Computed values

We ran DFT (r2SCAN) on the (010) surface plane of orthorhombic platinum palladium silicide (PtPdSi2) in No. 26 (18.0 Å thick) and found that its density of states within about 0.2 eV of the Fermi level is 0.412 states/eV per atom.

When neutral V_Cl (1-fold site) in triclinic hafnium tetrachloride in No. 2 (supercell size: 30 atoms) is calculated with r2SCAN+rVV10, the net spin moment of the cell is 1 μB and the largest spin moment on one atom is 0.387 μB.

When zinc blende gallium(III) nitride(110) surface in No. 216 (6.4 Å thick) is calculated with PBE0@PBE, the theoretical smallest direct gap is 3.599 eV. When bulk GaN (β, F-43m) is measured, the band gap is 3.23 eV (300 K, direct).

When neutral Te_Ga in trigonal lanthanum gallium telluride (LaGaTe3) in No. 156 (35-atom cell, μ_i = μ_i(pure element)) is calculated with MACE-MPA-0 (machine-learned potential) (remark: doubtful: it includes the strain energy of another functional's geometry), the defect formation energy is 1.2 eV.

We ran bond-order (force field) on rhombohedral ordered CdSe0.2Te0.8 in No. 160 and found that its elastic constant C44 is 15.43 GPa, its Poisson's ratio (Hill average) is 0.313, its longitudinal speed of sound in a polycrystal is 3.247 km/s, its transverse speed of sound in a polycrystal is 1.694 km/s and its elastic Debye temperature is 176.5 K.

We ran PW91 on Föppl-structure lithium peroxide(11-20) surface (4.7 Å thick) and found that its electron affinity is 2.6 eV.

When the (100) surface plane of orthorhombic vanadium tungsten nitride (VWN2) in No. 44 (7.0 Å thick) is calculated with DFT (r2SCAN), the work function is 4.6 eV.

We ran hybrid DFT (HSE06) on the (100) surface plane of orthorhombic indium gallium aluminum arsenide (InGaAlAs3) in No. 44 (6.2 Å thick) and found that its theoretical smallest direct gap is 1.384 eV.